crystal & space group & case & method & remark & result \\
\hline
low-density amorphous InGaZnO$_{4}$ (5.53 g/cm³) & - & Zn atom (neighbours O at 1.94, 1.99, 2.02 and 2.05 Å; nearest metal Ga at 3.07 Å; 3.26 Å from the defect) at an O vacancy (charge +1; the missing O was bonded to 2 In and 1 Ga; nearest metals In at 2.0 Å, Ga at 2.0 Å, In at 2.7 Å, Ga at 2.9 Å and Zn at 3.3 Å) & DFT (r2SCAN) & not checked against measurements; a learned potential made the glass; the isotropic part lacks core polarization; this form is never the stable one in HSE06 & isotropic HFCC of ⁶⁷Zn -6.4 MHz; ⁶⁷Zn hyperfine tensor eigenvalue closest to zero -6.0 MHz; ⁶⁷Zn hyperfine principal value (intermediate in magnitude) -6.5 MHz; largest-magnitude principal value of the ⁶⁷Zn hyperfine tensor -6.8 MHz \\
amorphous SiO2 with 4.1 OH per nm² & - & surface O atom (bonded to Si, and to Si of the adsorbate; 0.4 Å below the adsorbate-free surface's top heavy atom) beside the adsorbed product of the step O-SiCl3* + H2O → O-SiCl2(OH)* + HCl (earlier: SiCl4 binds at O-H and loses Cl as HCl), coverage 0.69 per nm² & r²SCAN ΔSCF on r²SCAN+rVV10 geometries & its lab check passed, but had no case like this; one small patch, and a learned potential made the glass; the surface is metastable, as it has a lower form; the product may have lower forms & O 1s XPS binding energy referred to the vacuum level of the surface before adsorption and calibrated to a single measured peak 538.30 eV; O 1s relative binding energy (substrate line set to zero) 0.09 eV; O 1s XPS shift due to initial-state effects, measured from the substrate's own peak 0.02 eV; O 1s final-state shift vs. the substrate line 0.07 eV \\
the aqueous cleavage of the Sn-O bond of Sn(OH)2F-OSn(OH)3 (a cluster model of SnO2) by HF & - & 3 further explicit waters, etchant at 1 mol/L, a path on which the metal first binds the new group & ωB97M-V/C-PCM//B3LYP-D4 & this method missed its lab check; the change with temperature is unreliable; rough, as its top isn't a saddle; the metal has fewer neighbors than in many solids, so may react far more easily than its film; the metal may hold too few waters; ωB97M-V's barriers on metals are below measured ones; forms with a further bridge, which can be much lower, were left out & log₁₀(k$_{TST}$/s⁻¹) per bond (80 °C, [etchant] = 1 M) 2.2 \\
L12 Al3Sc(111) / C11b MoSi2(110) junction & - & listed from the bottom up, matched at 4:7 surface cells, strained by up to 1.8%, each crystal's close-packed rows turned from the last one's by 10° & DFT (r2SCAN) & an idealized interface & interlayer spacing (between the lower Al3Sc and the upper MoSi2) 2.38 Å; minimum interatomic distance d$_{min}$(Al–Si) from the lower Al$_{3}$Sc slab to the upper MoSi$_{2}$ slab 2.48 Å; minimum interatomic distance d$_{min}$(Al–Mo) from the lower Al$_{3}$Sc slab to the upper MoSi$_{2}$ slab 2.62 Å; minimum interatomic distance d$_{min}$(Sc–Si) from the lower Al$_{3}$Sc slab to the upper MoSi$_{2}$ slab 2.61 Å; minimum interatomic distance d$_{min}$(Sc–Mo) from the lower Al$_{3}$Sc slab to the upper MoSi$_{2}$ slab 2.84 Å \\
gas-phase reaction Sn(nacnac)2 → Sn(nacnac) + nacnac & - & nacnac: N,N'-dimethyl-2,4-pentanediiminato & a collision-limit estimate on r²SCAN-D4//PBE0-D3(BJ) & not checked against measurements & common logarithm of an upper bound on the high-pressure-limit rate constant in s⁻¹ at 200 °C -8.5; common logarithm of an upper bound on the high-pressure-limit rate constant in s⁻¹ at 300 °C -3.2; common logarithm of an upper bound on the high-pressure-limit rate constant in s⁻¹ at 400 °C 0.5 \\
layer of SiF adsorbed on the silicon-terminated (210) face of HfSi (indexed with b < c < a) & - & 1.07 nm² cell & rev-vdW-DF2 & lies above a mixture of thinner and denser layers in rev-vdW-DF2 & work function at an adsorbate density of 1.9 nm⁻² 4.66 eV; average Bader charge per adsorbate at a coverage of 1.9 nm⁻² -0.42 e; work function at an adsorbate density of 5.6 nm⁻² 5.87 eV; average Bader charge per adsorbate at a coverage of 5.6 nm⁻² -0.27 e \\
CTa$_{2}$ & #164 & Mo diffusion via vacancies, on Ta's site, paired with a vacancy of Ta & PBEsol on r²SCAN geometries & the same calculation in r2SCAN missed its lab check & diffusion activation energy at constant vacancy concentration 3.26 eV \\
clean tungsten (110) surface & - & inhibitor layer of 1,2,4-triazole (bound by triazole → C2H3N3*), 1.48 nm² cell & optB88-vdW//r²SCAN+rVV10 & r2SCAN+rVV10 missed its lab check on layers' densities and losses; sensitive to the site & incremental reaction energy per molecule from 0 to 0.7 molecules per nm² -4.90 eV; incremental reaction energy per molecule from 0.7 to 1.3 molecules per nm² -4.52 eV; incremental reaction energy per molecule from 1.3 to 2 molecules per nm² -4.31 eV; incremental reaction energy per molecule from 2 to 2.7 molecules per nm² -4.00 eV; incremental reaction energy per molecule from 2.7 to 3.4 molecules per nm² -2.81 eV \\